We ran Hartree-Fock on BaLu$_2$PdO$_5$ (P4/mbm) and found that its median optical transition energy E$_{med}$ is 21.06 eV.
We ran DFT-PBEsol on BaMg$_2$Si$_2$O$_7$ (C2/c) (+2% [100] uniaxial strain, lateral dimensions fixed) and found that its calculated bandgap is 4.55 eV.
We ran DFT-r2SCAN on CaSc$_2$SiO$_6$ (Cc) and found that its formation energy per atom is -3.47 eV/atom.
We ran DFT-HSE06 on MgAl$_2$SnO$_6$ (R3) and found that its V/N is 9.7 Å^3/atom.